{"formula": "ScPdGa", "sg": "P-6m2", "xc": "PET-OMat-S (machine-learned potential)", "stiffness matrix element C44 [GPa]": 30.54, "Hill-averaged Poisson ratio": 0.339, "longitudinal sound speed in the polycrystalline material [km s⁻¹]": 4.522, "aggregate shear-wave velocity VS [km s⁻¹]": 2.233, "Debye temperature derived from elastic moduli [K]": 286.4}